[HSE] Rb2KAt3 in P-3m1, no. 164: calculated band gap = 3.85 eV
[r2SCAN+rVV10] scheelite SrWO4 in I41/a, Hf substituting for W, 12.5% Hf: net spin moment of the cell = 2 μB, largest spin moment on one atom = 0.403 μB
[WC] HgSnBi2 in Fm-3m, no. 225, (110) surface, 5.4 Å thick film (remark: doubtful): density of states within about 0.2 eV of the Fermi level = 0.322 states/eV per atom
[rVV10] HfMoSn2Se8 in C2/m, sheet, 2 layers (remark: not the ground state; doubtful: the cells may differ in a second way, such as a distortion that only some of them made, so their differences needn't come from the stated change): cleavage energy = 0.37 J/m2
[GGA-PBEsol] Ti3InN in Pm-3m, no. 221, Sn-on-Ti substitution (SnTi), x_Sn = 4.17%: net spin moment of the cell = 1.998 μB, largest spin moment on one atom = 0.112 μB
[MS-PBEl] NiCu2Al in I-4m2: density of states within about 0.2 eV of the Fermi level = 0.424 states/eV per atom, mean Fermi velocity = 6.600 10⁵ m/s
[r²SCAN] La6AuIn2 in P-62m, no. 189: density of states within about 0.4 eV of the Fermi level = 1.251 states/eV per atom
[vdW-DF3-opt2] NaSnF2Cl in P21/m, no. 11, (010) surface, 9.9 Å thick film: electron affinity = 2.20 eV